Simulation summary

Task: estimate the RPBE//r2SCAN+rVV10 result for the reaction SiH3* → SiH3(g) (desorption of a radical) at a surface C atom on otherwise H-terminated diamond (111) surface (a neighbouring C bears H, 0.88 nm² cell) (remark: not checked against measurements).
Answer: energy cost of desorption 2.32 eV

Task: estimate the rev-vdW-DF2//r2SCAN+rVV10 result for the reaction In(CH3)2* → InCH3* + CH3(g) (desorption of a radical) at a surface As atom on otherwise clean InAs(110) (1.57 nm² cell) (remark: not checked against measurements; includes a rearrangement of the surface).
Answer: energy cost of desorption 2.20 eV